[HSE06 at r2SCAN's lattice] InGaZnO4 (IGZO) (P2/m, monoclinic), vacancy–Al complex (V_Zn–Al_Ga), ordered rows of Ga and Zn, defect charge -2, C1 point symmetry: average distance between the defect Al atom and 3 neighboring O atoms = 1.805 Å
[r2SCAN] alpha-quartz silica (P3221, trigonal), Ga–Al complex (Ga_Si–Al_Si), q = -1, point group C1: average distance between the defect Al atom and 3 neighboring O atoms = 1.710 Å, total spin magnetic moment = 1 Bohr magnetons